Calculated properties

compound; symmetry; functional; result
Cu₂PbTe₃; Imm2; r2SCAN; formation energy -0.1 eV/atom
AlTa₅W₄; P4/mmm; r2SCAN+D3(BJ)-ATM; atomic volume 17 Å³ per atom